With Boltzmann equation in r2SCAN+U, we obtain for Ni2GeO4 (Fd-3m) (remark: without scattering by spins) a lattice thermal conductivity anisotropy κ_max/κ_min at 600 K (r2SCAN+U, BTE) of 1.00, a κ_lat along the lowest-conductivity axis (T = 600 K, BTE, r²SCAN+U) of 16.27 W m-1 K-1 and a mean phonon thermal conductivity κ_ph at 600 K calculated using r2SCAN with a Hubbard U correction of 16.27 W m-1 K-1.